Q: What does DFT (r2SCAN) give for ordered Cd₀.₅Hg₀.₅S₀.₂₅Te₀.₇₅ (Pmm2) (remark: without LO-TO splitting)?
A: The ω_max(Γ) is 230 cm⁻¹.

Task: estimate the r²SCAN+D3(BJ)-ATM result for Rb₂NbSeBr₃Cl₂ (Fmm2).
Answer: calculated bandgap 1.52 eV

Q: What does hybrid DFT (HSE06) give for ordered CuAlSe₀.₅S₀.₅Te (C2) (under uniaxial strain of +1.5% in the [010] direction)?
A: The calculated bandgap is 1.79 eV.

Task: estimate the DFT (r2SCAN) result for PdCu (R-3m).
Answer: density ρ 10.56 g/cm3, average nearest-neighbour interatomic distance 2.627 Å, unit-cell edge length a 2.703 Å, lattice parameter c 12.68 Å and average distance from the Cu site to its 12 nearest neighbors 2.665 Å

Task: estimate the PET-MAD-S 1.6 (machine-learned potential) result for B1 SrSe (-2.4% biaxial strain parallel to (001)).
Answer: strain energy 13.79 meV/atom and average in-plane stress (tensile positive) -3.180 GPa

Q: What does SevenNet-0 (machine-learned potential) give for RbBrF₂ (P6₃/mmc) (-1% biaxial strain parallel to (0001))?
A: The atomic volume is 27.7 Å^3/atom.

Q: What does DFT (PBEsol) give for ordered In₀.₅Al₁.₅NP (Cm) (in the InAl₃N₂As₂ lattice)?
A: The frequency of the lowest Γ-point optical mode (negative values denote imaginary frequencies) is 63.72 cm⁻¹.

Q: What does DFT (PBEsol) give for Zr₃NbAl₂C₂ (P3m1)?
A: The bulk resistivity at room temperature is 35.6 micro-ohm cm.